DFT results

Formula; Case; Functional; Remark; Result
an adlayer of OH on Al/Cu-terminated θ-CuAl2(101); 1.41 nm² cell; RPBE//rev-vdW-DF2; "not checked against measurements; the surface itself rearranges; lies above a mixture of thinner and denser layers in rev-vdW-DF2"; "mean reaction energy per adsorbate for forming the adlayer from H2O(g) and H2(g), at 2.1 nm⁻² -0.83 eV; mean reaction energy per adsorbate for forming the adlayer from H2O(g) and H2(g), at 4.3 nm⁻² -0.87 eV; mean reaction energy per adsorbate for forming the adlayer from H2O(g) and H2(g), at 6.4 nm⁻² -0.90 eV"
adlayer of N(CH3)2 on aluminum-terminated ZrAl3(110) with the D0₂₃ structure; surface cell area 1.47 nm²; rev-vdW-DF2; "not checked against measurements; the surface itself rearranges; may be far too high, as forms that rebuild the surface were set aside"; average formation energy ΔE_form per adsorbed species at 6.8 adsorbates/nm², with gaseous CH4, NH3 and H2 as references 1.72 eV
SiH on Rh(100); surface cell area 1.16 nm²; RPBE//rev-vdW-DF2; a forced packing, past saturation; mean reaction energy per adsorbate for forming the adlayer from SiH4(g) and H2(g), at 14.6 nm⁻² -1.22 eV
adsorbed layer of CH on Al-terminated Ni2Al3(10-11); surface cell area 1.21 nm²; RPBE//rev-vdW-DF2; not checked against measurements; "mean reaction energy per adsorbate for forming the adlayer from CH4(g) and H2(g), at 0.8 nm⁻² 0.41 eV; mean reaction energy per adsorbate for forming the adlayer from CH4(g) and H2(g), at 4.1 nm⁻² 0.54 eV; mean reaction energy per adsorbate for forming the adlayer from CH4(g) and H2(g), at 5.0 nm⁻² 0.77 eV; mean reaction energy per adsorbate for forming the adlayer from CH4(g) and H2(g), at 5.8 nm⁻² 0.93 eV; mean reaction energy per adsorbate for forming the adlayer from CH4(g) and H2(g), at 8.3 nm⁻² 1.26 eV"
an adlayer of CH3C on Ir(100); 1.19 nm² cell; optB88-vdW//rev-vdW-DF2; -; mean reaction energy per adsorbate for forming the adlayer from CH4(g) and H2(g), at 10.1 nm⁻² 1.32 eV
adlayer of OH on Al/Cu-terminated η2-CuAl(001) (axes b < c < a); surface cell area 1.23 nm²; RPBE//rev-vdW-DF2; "not checked against measurements; the surface itself rearranges; lies above a mixture of thinner and denser layers in rev-vdW-DF2"; mean reaction energy per adsorbate for forming the adlayer from H2O(g) and H2(g), at 2.4 nm⁻² -1.13 eV
an adlayer of acac on Al/Ru-terminated RuAl(110); 1.77 nm² cell, acac: acetylacetonate; r2SCAN+rVV10//rev-vdW-DF2; "not checked against measurements; the slab's lower magnetic state isn't used"; "average formation energy ΔE_form per adsorbed species at 0.6 adsorbates/nm², with gaseous CH4, H2O and H2 as references 3.84 eV; average formation energy ΔE_form per adsorbed species at 1.1 adsorbates/nm², with gaseous CH4, H2O and H2 as references 3.74 eV; average formation energy ΔE_form per adsorbed species at 1.7 adsorbates/nm², with gaseous CH4, H2O and H2 as references 3.85 eV; average formation energy ΔE_form per adsorbed species at 2.3 adsorbates/nm², with gaseous CH4, H2O and H2 as references 3.85 eV; average formation energy ΔE_form per adsorbed species at 2.8 adsorbates/nm², with gaseous CH4, H2O and H2 as references 4.02 eV; average formation energy ΔE_form per adsorbed species at 3.4 adsorbates/nm², with gaseous CH4, H2O and H2 as references 4.38 eV"
SiF-covered Si/Ti-terminated Ti5Si3(0001); surface cell area 1.44 nm²; r2SCAN+rVV10//rev-vdW-DF2; "not checked against measurements; run without spin, with rev-vdW-DF2's change with spin added"; "average formation energy ΔE_form per adsorbed species at 9.7 adsorbates/nm², with gaseous HF, SiH4 and H2 as references -1.57 eV; average formation energy ΔE_form per adsorbed species at 12.5 adsorbates/nm², with gaseous HF, SiH4 and H2 as references -1.47 eV; average formation energy ΔE_form per adsorbed species at 13.2 adsorbates/nm², with gaseous HF, SiH4 and H2 as references -1.45 eV; average formation energy ΔE_form per adsorbed species at 14.6 adsorbates/nm², with gaseous HF, SiH4 and H2 as references -1.35 eV"